Simulation summary

Crystal; System; Functional; Remark; Ionization potential (IP) [eV]
Pb₂Bi₂S₅; ultrathin sheet, two layers, parallel, S over a deeper S; r2SCAN+rVV10; -; 6.29
Ga2TeSe; sheet, two layers, parallel, Se over a hollow; PBEsol+D3(BJ); doubtful; 4.76